DFT results

Formula	Space group	Theory	Result
BPO₄ (boron phosphate)	P4̄3n	G₀W₀@r2SCAN	theoretical smallest vertical QP gap minus fundamental QP gap (G₀W₀ without e–h interaction) 0.00 eV
half-Heusler TaRhSn	-	HSE06 hybrid DFT	magnetic moment 0.00 Bohr magnetons per atom